First-principles data

LAK gives trigonal Mo₆BGe₂ (P-31m, #162) (remark: doubtful: it includes the strain energy of another functional's geometry) an energy relative to the composition-weighted average of Mo₂Ge and Mo₂B in their P-31m forms of 31.55 meV per atom.